crystal; symmetry; case; theory; work function [eV]
orthorhombic B₄Mn₂W (001); Immm; Mn-terminated, with B beneath; r²SCAN; 3.5
cubic CoTi₂ (111); Fd3̄m; Co-terminated, with 3 Ti beneath; r²SCAN; 4.0
tetragonal Ga₇La₂Pd (001); P4mm; La-terminated, with Ga beneath; r²SCAN; 2.6
orthorhombic CrP (001); Pnma; P-terminated, with Cr beneath; r²SCAN; 5.3
Pd2AuBi; Fm-3m; (111) surface, ending in Bi over Pd; r²SCAN; 4.1
orthorhombic B₃Cr₂ (131); Cmcm; B-terminated, with CrB₂ beneath; r²SCAN; 5.0
monoclinic IrLa₄O₇ (201̄); C2/m; O-terminated, with La beneath; r²SCAN; 3.5
hexagonal ErPtSn (0001); P6̄2m; Pt₂Sn₃-terminated, with Er₃Pt beneath; r²SCAN; 4.8
orthorhombic SrZn₂ (110); Imma; terminated by a half-occupied layer of Sr, with Zn beneath; r²SCAN; 2.9
monoclinic In₂PtSr₂ (100); C2/m; In-terminated, with Sr and In beneath; r²SCAN; 3.2
Fe14GaGe; Cmmm; (111) surface, ending in Fe7Ga over Fe7Ge; r²SCAN; 4.8
FeCo3Ga2; P-3m1; (0001) surface, ending in half a plane of Ga over Co and Ga; r²SCAN; 4.6
hexagonal InMgY (0001); P6̄2m; Y₃In-terminated, with Mg₃In₂ beneath; r²SCAN; 3.5
tetragonal Al₈LaMn₄ (110); I4/mmm; LaMn₂-terminated, with 2 Al beneath; r²SCAN; 3.3
cubic Ba₃Bi₄O₁₂ (110); Im3̄m; terminated by a half-occupied layer of O, with BaBi₂O₂ beneath; r²SCAN; 6.6
Mg15Si; P-6m2; (0001) surface, ending in 4 Mg over Mg; r²SCAN; 3.8